formula; system; method; remark; result
Si-terminated Mo3Si(110) with one Mo atom 0.6 Å below the surface replaced by Zn; -; rev-vdW-DF2; this method missed its lab check on pure metals; "Zn_Mo defect formation energy with chemical potentials from solid Zn and solid Mo 0.66 eV; solute segregation energy (zero at the corresponding site 4.1 Å deep, negative where this site is more stable) -1.01 eV"
gaseous InMe2(NHMe); name: dimethyl(methylamido)indium; ωB97M-V without VV10//ωB97X-D3(BJ); not checked against measurements; mean static electronic polarizability ⟨α⟩ 12.9 Å³
gaseous Sc(NHMe)2; name: bis(methylamido)scandium; ωB97M-V//ωB97X-D3(BJ); not checked against measurements; adiabatic IP 5.45 eV
gas-phase reaction AsH2(NHMe) → AsH + MeNH2; -; transition-state theory on ωB97M(2)//PBE0-D3(BJ); "not checked against measurements; the products need a change of spin"; "log10 k_uni (s⁻¹) in the high-pressure limit at 200 °C -8.1; log10 k_uni (s⁻¹) in the high-pressure limit at 300 °C -4.4; log10 k_uni (s⁻¹) in the high-pressure limit at 400 °C -1.7"
clean (0001) facet of Ru; "reaction Hf(MeCp)2Me(OMe) → C14H19HfO* + H* (by C-H scission; Hf(MeCp)2Me(OMe) = methoxo(methyl)bis(methylcyclopentadienyl)hafnium) at a full inhibitor layer of butanal (bound by butanal → C4H7O* + ½ H2; 3.8 per nm²), less one molecule per cell,, surface cell area 1.57 nm², p = 10 Pa"; transition-state theory on r²SCAN+rVV10; "not checked against measurements; with estimated vibrations"; "Arrhenius activation energy for reaction from the adsorbed state (250 °C) 0.87 eV; log10(ν / s⁻¹) of the reaction out of the adsorbed state at 250 °C 10.5; common logarithm of the forward reaction rate coefficient (per second, from the adsorbed state) at 250 °C 2.1; log10 of the rate constant of the reverse reaction in s⁻¹ at 250 °C 7.7; log10 of the probability of reaction per gas-surface collision at 250 °C -6.3"
gas-phase dissociation FeCpH(CO)2⁺ → FeCp(CO)2 + H⁺; -; ωB97M-V//ωB97X-D3(BJ); not checked against measurements; dissociation energy at 0 K 8.67 eV
Ga vacancy near the interface of Al2O3 on GaN(0001); GaN (0001) Ga-face against Al2O3, interface 1, 3.4 Å into GaN, site bonded to 4 N; HSE06; "one site in one model; a metastable level; the defect moves or rebonds away from this site; includes a wider rearrangement of the stack; this method missed its lab check"; "+1/0 trap level above the GaN valence band edge 1.39 eV; energy from the +1/0 defect transition level up to the GaN CBM 1.82 eV; (+1/0) charge transition level above the a-Al2O3 VBM 1.78 eV; energy from the +1/0 transition level up to the amorphous Al2O3 CBM 3.66 eV"
β-Si3N4; Mg-on-Si substitution next to a Si-on-N antisite defect, charge -2, C1 but nearly Cs symmetry, local vibrational mode: the 2nd highest of 4 found about its light atoms, mostly of atoms other than the defect's Mg; r²SCAN; further local modes may be missing; "proportion of the vibrational mode's kinetic energy carried by an N neighbour 1.94 Å away from the Mg of the defect (greater share of 2 such neighbours) 0.45; proportion of the vibrational mode's kinetic energy carried by an N neighbour 1.94 Å away from the Mg of the defect (lesser share of 2 such neighbours) 0.27; fraction of the mode's kinetic energy on a nearby Si atom (largest contribution among 3 such atoms) 0.05; fraction of the mode's kinetic energy on a nearby Si atom (2nd largest contribution among 3 such atoms) 0.05; mode kinetic energy fraction on the 3rd-largest contributor of 3 nearby Si atoms 0.03"
single Al atom on suspended 1H-MoS2 monolayer with a 21.8° 5-7 tilt grain boundary having S-S bonds; relaxed adsorption geometry; r²SCAN+rVV10; the spin state depends on the k-mesh; "Hirshfeld moment on Al 0.01 μ_B; net magnetic moment (spin) 3 μ_B"
gas-phase reaction HfF2Cl2 → HfFCl2 + F; -; r²SCAN-D4//PBE0-D3(BJ); not checked against measurements; DH_298 (bond dissociation enthalpy) 660.5 kJ/mol
the reaction SiI3OC(CH3)(CHC(CH3)(O))* → SiI2OC(CH3)(CHC(CH3)(O))* + I* on Si-terminated CoSi2(111); -; r²SCAN+rVV10//rev-vdW-DF2; "the same calculation in rev-vdW-DF2 missed its lab check; a lower, chelated state may have been missed"; activation barrier relative to the adsorbed reactant 0.40 eV
gaseous CoI(CO)2; name: dicarbonyliodocobalt; B2GP-PLYP-D3(BJ)//ωB97X-D3(BJ); "not checked against measurements; a ground state's spin is unsure; an electronic state is unsure"; adiabatic IP 9.06 eV
gas-phase dissociation SeEtCl → SeCl + C2H5; -; ωB97M-V//ωB97X-D3(BJ); not checked against measurements; D_0 2.57 eV
gas-phase dissociation Mo(NtBu)Br2 → Mo(NtBu)Br + Br; -; PBE0-D3(BJ)//ωB97X-D3(BJ); not checked against measurements; D_0 3.64 eV
gas-phase reaction SiH3(NHMe) → SiH4 + HN=CH2; -; transition-state theory on CCSD(T)//PBE0-D3(BJ); not checked against measurements; "log10 k_uni (s⁻¹) in the high-pressure limit at 200 °C -25.6; log10 k_uni (s⁻¹) in the high-pressure limit at 300 °C -18.9; log10 k_uni (s⁻¹) in the high-pressure limit at 400 °C -14.2"
transfer of one H atom from adsorbed cyclo[CCCHCHCH] to the surface, giving cyclo[CCCCHCH]*, on the aluminum-terminated (100) facet of RuAl; -; RPBE//rev-vdW-DF2; not checked against measurements; ΔE of reaction with adsorbates at infinite separation 1.34 eV
aqueous conversion of [WO2(C2H3O2)(OH)2(H2O)]⁻ (distorted octahedral, singlet, ligand bound by 1 carboxyl O) to [WO2(C2H3O2)(OH)2]⁻ (trigonal bipyramidal, singlet, ligand bound by 1 carboxyl O); "balanced by liquid water; ligand, in any protonation state: acetate"; PBE0-D3(BJ)/SMD//B3LYP-D4 with no outer waters; not checked against measurements; standard Gibbs free energy change at 25 °C -5.6 kJ/mol
the gas-phase dissociative electron attachment e⁻ + HfMeCl2 → HfCl2⁻ + CH3; -; ωB97M-V//ωB97X-D3(BJ); not checked against measurements; thermodynamic energy threshold E_thr at 0 K 1.78 eV
ruthenium interstitial in amorphous Ga2O3; charge state +4, EF at midgap, averaged over the lowest-energy site of each cell; HSE06 on r²SCAN geometries; "not checked against measurements; a learned potential made the glass"; solution energy relative to an isolated Ru atom -5.58 eV
an O vacancy near the interface of orthorhombic Hf0.5Zr0.5O2(100) on amorphous SiO2; 0.6 Å into the amorphous SiO2 from interface 1, total charge +1, reaction: H in the O vacancy → the vacancy + H on a nearby anion; r²SCAN + transition-state theory with a kT/h prefactor; "one path at one site in one model; not checked against measurements"; "common logarithm of the forward rate coefficient in s⁻¹, with zero-point correction, at 125 °C -17.4; common logarithm of the forward rate coefficient in s⁻¹, with zero-point correction, at 400 °C -4.8; log10 of the backward rate constant in s⁻¹, including ZPE correction, at 125 °C 8.6; log10 of the backward rate constant in s⁻¹, including ZPE correction, at 400 °C 10.6"
2H-WSe2 (P63/mmc) with As on 1% of the Se sites (3.2×10²⁰ cm⁻³); bulk layered crystal, periodic array of neutral dopants, at the undoped r2SCAN+rVV10 lattice, no spin-orbit coupling; r²SCAN on r²SCAN+rVV10 geometries; the same calculation in HSE06 missed its lab check; "rigid-band optical mass of the undoped host at the same hole density 0.855 m₀; unscreened ħω_p (undoped host, rigid bands, same hole concentration) 0.721 eV"
amorphous In-Ga-Zn oxide (In:Ga:Zn = 10:1:1); "In atom (neighbours O at 2.08, 2.11, 2.11, 2.24, 2.29 and 2.52 Å; nearest metal Ga at 3.18 Å; 2.52 Å from the defect) at interstitial H (charge +1; as a hydroxyl; nearest metals In at 2.5 Å, In at 2.6 Å, In at 2.7 Å, In at 2.9 Å and In at 3.1 Å)"; LAK ΔSCF on r²SCAN geometries; "not checked against measurements; a learned potential made the glass; includes a lasting rearrangement of the glass; without the cell's charged background, about 0.2 eV higher per unit of positive charge"; In 3d XPS binding energy shift vs. the mean over In atoms in the defect-free film 0.30 eV
the gas-phase reaction ZnHEt → ZnH2 + C2H4; -; PBE0-D3(BJ); -; "magnitude of the imaginary frequency at the transition state 831 cm^-1; interatomic distance between carbon and hydrogen in the transition state, for the bond that breaks 1.677 Å; interatomic distance between zinc and carbon in the transition state, for the bond that breaks 2.091 Å; transition-state Zn-H bond length (bond being formed) 1.657 Å"
clean W(110) single-crystal surface; ordered monolayer of the thiol C11H24S (R-SH → RS* + ½ H2, R = undecyl), grafting density 4.04 molecules/nm², 2 per simulation cell; BEEF-vdW on rev-vdW-DF2 geometries; not checked against measurements; "average reaction energy per adsorbate (uncoated surface and gas as reference, negative = favourable) -2.74 eV; work function of the unfunctionalized surface 5.07 eV"
AlH(dmap) adsorbed on Cu(111); dmap: 1-dimethylamino-2-propoxide; rev-vdW-DF2; -; "q_ads (Bader) 0.63 e; work function change upon adsorption at one adsorbate per 0.9 nm² -1.64 eV; largest harmonic frequency of the adsorbed species 3033 cm^-1"
vacancy-compensated Ca-doped HfO2 (monoclinic, P21/c) with 6.25% Ca on cation sites and 3.12% vacancies on O sites; in-plane lattice fixed to the polar phase's (111) plane at +2% biaxial strain, most stable orientation of this phase, one Hf30Ca2O62 special quasirandom structure; r²SCAN+rVV10; not checked against measurements; "εr^S (static, mean) 17.8; clamped static out-of-plane κ for a long axis about 55° and a 2-fold axis about 55° to the film normal, the normal lying in the obtuse angle 18.2; one third of the trace of the optical dielectric tensor 4.58; lowest eigenvalue of the clamped static dielectric tensor 15.3; intermediate principal value of the clamped static dielectric tensor 18.4; maximum principal value of the clamped static dielectric tensor (constant strain) 19.7"
adsorbate-free Si(100) with buckled Si-Si dimers in a p(2×2) arrangement; "C atom (bonded to 3 H and N; one of 6 alike) of intact adsorbed Al(NMe2)3, surface coverage 0.85 nm⁻²"; r²SCAN ΔSCF on r²SCAN+rVV10 geometries; not checked against measurements; "ΔEB(C 1s) relative to C bonded to 3 H and N in Al(NMe2)3(g) -0.19 eV; initial-state part of the C 1s shift (relative to C bonded to 3 H and N in gaseous Al(NMe2)3) 1.68 eV; final-state (screening) part of the C 1s shift (relative to C bonded to 3 H and N in gaseous Al(NMe2)3) -1.87 eV"
CCl2Br + Cl⁻ channel of DEA to gaseous CCl3Br; -; CCSD(T)//ωB97X-D3(BJ); not checked against measurements; thermodynamic energy threshold E_thr at 0 K -0.62 eV
polar Pca2₁ phase of HfO2 with 3.12 cat.% Mg and compensating vacancies on 1.56% of O sites; Hf31MgO63 SQS (one configuration), (001) film strained biaxially by -3%, collective polarization reversal, anions crossing the cation planes, Pbcm-mediated; LDA; not checked against measurements; "switching barrier Eb 110.9 meV per formula unit; energy of the switched state referenced to the as-built state, dopants staying on the same sites -0.1 meV per formula unit; half of the polarisation reversal 2P_s along the c-axis 66.2 μC cm⁻²"
a-Al2O3-coated a-InGa3Zn2O8; "O vacancy with added 2 H (charge +4; 1.1 Å into the amorphous Al2O3 from the interface; nearest its centre are O at 1.2 Å, Al at 1.5 Å and H at 1.8 Å) in a stack"; PBEsol on HSE06 geometries; "atoms' shifts narrowly missed their lab check; one small model of the interface; includes a wider rearrangement of the stack; atoms move off their sites; the passivant doesn't stay bonded at the defect"; "initial-state contribution to the defect-induced Al 2p binding-energy shift of an atom 3.7 Å from the defect's center 0.93 eV; initial-state contribution to the defect-induced O 1s binding-energy shift of an atom 3.7 Å from the defect's center 1.21 eV; initial-state Al 2p BE shift due to the defect for the atom with the lower of 2 distinct values 4.0 Å from its center 0.61 eV; initial-state Al 2p core-level shift (CLS) in binding energy due to the defect for a single atom at 4.0 Å from its centre (higher in value of 2 inequivalent sites there) 1.15 eV; initial-state contribution to the defect-induced O 1s binding-energy shift of an atom 4.0 Å from the defect's center 0.73 eV; initial-state O 1s BE shift due to the defect for the atom with the lower of 2 distinct values 4.8 Å from its center 1.07 eV"
reaction IrF6(g) + 3/2 N2H4(g) → Ir(s) + 3/2 N2(g) + 6 HF(g); -; optB88-vdW//rev-vdW-DF2; this method missed its lab check, putting depositions too far uphill; "electronic energy of reaction -6.10 eV; Gibbs reaction energy at 200 °C, all gases at 1 bar each -9.81 eV; Gibbs reaction energy at 300 °C, all gases at 1 bar each -10.50 eV; Gibbs reaction energy at 400 °C, all gases at 1 bar each -11.21 eV"
electron-induced loss of a singly charged bromine cation from gas-phase MnBr(CO)4 leaving neutral Mn(CO)4 and 2 free electrons; -; PBE0-D3(BJ)//ωB97X-D3(BJ); "not checked against measurements; a ground state's spin is unsure"; thermodynamic energy threshold E_thr at 0 K 14.98 eV